{"compound": "Ni/Si-terminated NiSi(111) with adsorbed Ni(PF₃)", "method": "rev-vdW-DF2", "remark": "this method missed its lab check", "formation energy relative to Ni(s), HF(g), PH₃(g) and H₂(g) [eV]": -3.56}
{"compound": "InGaZnO₄ in a low-density amorphous state at 5.53 g/cm³", "system": "In atom (bonded to 6 O; 3.66 Å from the defect) at an O vacancy holding one H (charge +1; as H on metal; the missing O was bonded to 2 In and 1 Zn; nearest metals In at 1.9 Å, In at 2.0 Å, In at 3.2 Å, Zn at 3.4 Å and In at 3.4 Å)", "method": "HSE06 on r²SCAN geometries", "remark": "such values missed their lab check, which had only other elements; a learned potential made the glass; includes a lasting rearrangement of the glass", "nuclear quadrupole interaction constant C_Q(¹¹⁵In) [MHz]": -327}
{"compound": "isolated neutral B–Ti atom pair", "system": "lowest electronic state found, the interaction energy over the bare nuclei's repulsion", "method": "scalar-relativistic r²SCAN", "remark": "not checked against measurements; r2SCAN's free Ti atom has a configuration that isn't the lowest in CCSD(T)", "screening function at r = 1.2 Å": 0.00410, "screening function at r = 1.3 Å": 0.00202, "screening function at r = 1.4 Å": 0.000533, "screening function at r = 1.5 Å": -0.000533, "screening function at r = 1.6 Å": -0.00128}
{"compound": "reaction TaH3Cp2* → TaH3(Cp)* + (Cp)* on Si-terminated TaSi2(10-12)", "method": "harmonic transition-state theory on r²SCAN+rVV10//rev-vdW-DF2", "remark": "the same calculation in rev-vdW-DF2 missed its lab check on barriers; the surface itself rearranges; it probably has a faster way to split; DFT didn't follow the whole path", "log10(k_rev/s⁻¹) at 300 °C, per site at unit coverages": -6.4}
{"compound": "gas-phase reaction GaH2Br → GaH + HBr", "method": "PBE0-D3(BJ)", "remark": "not checked against measurements; the saddle lies below the separated products", "ΔH‡_298K for a single step [kJ/mol]": 196.7, "molar entropy of activation for one step at 298 K and 1 bar [J/(mol K)]": 11}
{"compound": "AsPdSr", "space_group": "P6₃/mmc", "system": "r2SCAN structure", "method": "LAK + Boltzmann transport with a constant relaxation time", "remark": "the same calculation in r2SCAN missed its lab check on Hall coefficients for a constant mean free path; so anisotropic that a polycrystal's value can lie far from the mean", "ordinary Hall coefficient for B ∥ a and ωcτ ≪ 1 at 295 K (RH < 0 for electrons) [×10⁻¹⁰ m³/C]": 2.34, "RH (ordinary, B → 0, B ∥ c, T = 295 K, negative if electron-like) [×10⁻¹⁰ m³/C]": 4.37, "ordinary ⟨RH⟩ (295 K, B → 0, orientation average) [×10⁻¹⁰ m³/C]": 3.02}
{"compound": "clean Cu(111)", "system": "ordered monolayer of the thiol C6HF5S (R-SH → RS* + ½ H2, R = pentafluorophenyl), 3.04 molecules per nm², 1 per cell", "method": "r²SCAN+rVV10 on rev-vdW-DF2 geometries", "remark": "not checked against measurements", "work function of the bare surface [eV]": 4.94}
{"compound": "F interstitial in amorphous Ga-Zn-O (Ga:Zn = 1:1)", "system": "charge -1, as a fluoride ion, with F bonded to Zn at 2.03 Å, Zn at 2.05 Å", "method": "r2SCAN", "remark": "a learned potential made the glass", "wavenumber of the highest harmonic normal mode of the defect in a frozen host [cm⁻¹]": 334, "Bader effective charge of that F [e]": -0.80}
{"compound": "the reaction RhCp(CO)2* → Rh(CO)2* + (Cp)* on Rh(111) precovered with 10.2 O per nm²", "system": "1.57 nm² cell", "method": "rev-vdW-DF2", "remark": "the barrier may be far too high, as the path may not begin at the reactant's lowest pose; DFT didn't follow the whole path", "Rh-C bond length in the transition state (breaking bond) [angstrom]": 2.17, "transition-state imaginary-mode wavenumber with immobile slab atoms, sign dropped [cm⁻¹]": 37, "q_Bader(ads) at the TS [e]": 0.12, "ΔZPE‡ (forward) [eV]": -0.09}
{"compound": "isolated slab with 8 metal-atom layers built from bulk ferroelectric Pca21 Hf₀.₅Zr₀.₅O₂ in the (011) orientation", "system": "polar axis c, Hf and Zr in alternate planes, with 1 × (F⁻ added on the positive face and H⁺ added on the negative face) per 37 Å² cell", "method": "r²SCAN+rVV10", "remark": "not checked against measurements", "surface stress component parallel to the 5.25 Å lattice vector (positive = tensile) [N/m]": -0.15, "surface stress σs perpendicular to the 5.25 Å cell vector (negative if compressive) [N/m]": 3.64, "absolute in-plane shear surface stress parallel to the 5.25 Å cell edge [N/m]": 0.04}
{"compound": "amorphous In-Ga-Zn oxide (In:Ga:Zn = 1:1:2)", "system": "O atom (bonded to 1 In and 2 Ga; 2.82 Å from the defect) at interstitial H (charge +1; as a hydroxyl; nearest metals Ga at 2.3 Å, Zn at 2.4 Å, Ga at 2.7 Å, Zn at 2.9 Å and Ga at 3.6 Å)", "method": "r2SCAN", "remark": "not checked against measurements; a learned potential made the glass; without the cell's charged background, about 0.2 eV higher per unit of positive charge; with the core hole its sign may differ", "initial-state oxygen 1s core-electron binding energy minus its mean value in the film without defects [eV]": 0.15, "O 1s binding energy shift without final-state effects, relative to the same atom in the absence of the defect [eV]": -0.10}
{"compound": "amorphous-phase HfO₂", "system": "one N2 molecule, at one cell's bottleneck, centred 1.35 Å from the nearest atom of the undisturbed glass, closest contact N to O 2.12 Å", "method": "r²SCAN+rVV10", "remark": "not checked against measurements; a learned potential made the glass; bonds of the glass change; for the intact gas, which may also react with the glass; the gas reacts beyond the saddle; a lower path may be missing", "Ea for permeation (highest transition state on the easiest route through the glass vs. the free gas) [eV]": 6.20, "migration barrier from the lowest-energy site to the highest saddle point on the most favorable path through the glass [eV]": 4.57, "zero-point energy (ZPE) correction to the energy barrier for permeation [eV]": 0.08}
{"compound": "non-crystalline In-Ga oxide of metal composition In:Ga = 1:2", "system": "O atom (neighbours Ga at 2.03 Å (which has 5 O), Ga at 2.07 Å (4 O), In at 2.13 Å (5 O), In at 2.24 Å (4 O); 2.48 Å from the defect) at an O vacancy holding one H (charge 0; as H on metal; the missing O was bonded to 3 In and 1 Ga; nearest metals Ga at 1.8 Å, In at 2.2 Å, In at 2.4 Å, In at 2.8 Å and Ga at 3.0 Å)", "method": "r2SCAN", "remark": "not checked against measurements; a learned potential made the glass; this form is never the stable one in HSE06", "isotropic component of the ¹⁷O hyperfine tensor [MHz]": -51.4, "¹⁷O hyperfine tensor eigenvalue closest to zero [MHz]": -42.2, "principal ¹⁷O hyperfine coupling constant of intermediate magnitude [MHz]": -42.4, "¹⁷O HFC tensor principal value of greatest magnitude [MHz]": -69.6}
{"compound": "the gas-phase dissociative electron attachment e⁻ + As(OMe)3 → As(OMe)2⁻ + OCH3", "method": "CCSD(T)//ωB97X-D3(BJ)", "remark": "not checked against measurements", "thermochemical threshold at 0 K [eV]": 2.45}
{"compound": "the reaction Ru(chd)(CO)3* → Ru(cyclo[CH2CHCHCHCHCH])(CO)3* + H* on Ru(0001) precovered with 7.5 NH per nm²", "system": "1.59 nm² cell, chd: 1,3-cyclohexadiene", "method": "harmonic transition-state theory on RPBE//rev-vdW-DF2", "remark": "a lower path, on which other bonds change too, may exist; may be too fast, as any rise to the separated fragments isn't counted", "decadic logarithm of the reactive sticking coefficient at 300 °C in the absence of blocking by the layer": -26.5}
{"compound": "dissociation of H₃PO₃ into PO(OH)₂ and H in the gas phase", "system": "parent molecule: phosphonic acid", "method": "B2GP-PLYP-D3(BJ)//ωB97X-D3(BJ)", "remark": "not checked against measurements", "0 K bond dissociation energy [eV]": 3.86}
{"compound": "a regular C-C bond with added 2 H near the interface of SiO2 on the polar faces of 4H-SiC (model 4)", "system": "1.1 Å into the 4H-SiC from interface 1, the Si face, (0001), of 4H-SiC against SiO2", "method": "HISS", "remark": "one site in one model; a metastable level in HSE06; the passivant doesn't stay bonded at the defect; the defect moves or rebonds away from this site; the same calculation in HSE06 missed its lab check", "thermodynamic transition level ε(+4/+3) relative to the 4H-SiC valence band maximum [eV]": 0.40}
{"compound": "Ta", "space_group": "Im-3m", "system": "randomly placed Al atoms on Ta sites, 3.0 per 100 lattice sites, atoms at rest, averaged over directions", "method": "PBEsol + Kubo-Greenwood", "remark": "not checked against measurements", "ρ_res [uOhm cm]": 15.8, "concentration-normalised residual resistivity of the defects [μΩ cm per % of sites]": 5.3}
{"compound": "clean Mo(110)", "system": "MoO2Cl2 adsorbed on a full inhibitor layer of trichloro(propyl)silane (bound by Si(nPr)Cl3 → SiC3H7* + 3 Cl*; 2.0 per nm²), 1.54 nm² cell", "method": "transition-state theory on rev-vdW-DF2//r²SCAN+rVV10", "remark": "not checked against measurements; it binds more strongly between the inhibitors; rates may be too high at low temperature; with estimated vibrations", "base-10 logarithm of the rate constant for desorption of the intact molecule in s⁻¹ at 250 °C": 12.8}
{"compound": "atomic I adsorbed on Si-terminated MnP-type RhSi(011) (axes b < a < c)", "method": "detailed balance with unit sticking on rev-vdW-DF2", "remark": "this method missed its lab check on binding energies", "lg(k_des/s⁻¹) at T = 200 °C": -13.0, "lg(k_des/s⁻¹) at T = 300 °C": -8.3, "lg(k_des/s⁻¹) at T = 400 °C": -5.0}
{"compound": "hydroxylated monoclinic ZrO₂ (1̄11) surface with a bridging OH density of 4.5 nm⁻²", "system": "reaction [C4H8O]H* + HfCl4 → [C4H8O]HfCl3* + HCl at a full inhibitor layer of butanal (bound by butanal + H* → C4H9O*; 3.0 per nm²), 1.33 nm² cell", "method": "optB88-vdW//r²SCAN+rVV10", "remark": "not checked against measurements; the separated products may be too high", "overall energy change of reaction from isolated reactants to isolated products [eV]": -1.31}
{"compound": "c-[CH(SiH₃)CHCHCHCH] adsorbed on CoSi₂(111) with Si termination", "method": "rev-vdW-DF2", "ΔZPE of adsorption [eV]": 0.02, "sum of net atomic Bader charges over the adsorbate [e]": -0.90, "Δφ on adsorption at 1.12 nm² per adsorbate [eV]": -0.47, "highest unscaled harmonic adsorbate frequency ω_max [cm⁻¹]": 3107}
{"compound": "reaction Ta((CH3)3CN)(N(CH3)2)3(g) + 3/2 [Al(N(CH3)2)3]2(g) → Al3Ta(s) + CH3C(CH2)CH3(g) + 13/2 HN(CH3)2(g) + 9/2 CH3NCH2(g) + 2 HCN(g) + 3/2 H2(g)", "method": "ωB97M(2) with measured sublimation enthalpies and rev-vdW-DF2's formation energy of the solid", "remark": "the same calculation in ωB97M-V missed its lab check", "ΔH(298 K) of reaction [eV]": 14.81}
{"compound": "amorphous indium gallium zinc oxide with an atomic ratio of In:Ga:Zn = 1:3:2", "system": "Zn atom (bonded to 4 O; 3.19 Å from the defect) at an O vacancy holding one H (charge -1; as H on metal; the missing O was bonded to 1 In, 1 Ga and 1 Zn; nearest metals Zn at 1.8 Å, In at 2.3 Å, Ga at 2.8 Å, Zn at 3.2 Å and Ga at 3.5 Å)", "method": "r2SCAN", "remark": "such values missed their lab check; a learned potential made the glass; metals trap two of the electrons, and in HSE06 such forms are almost never as stable as charge +1; includes a lasting rearrangement of the glass", "⁶⁷Zn quadrupolar coupling constant C_Q [MHz]": 17.0, "η (EFG)": 0.72}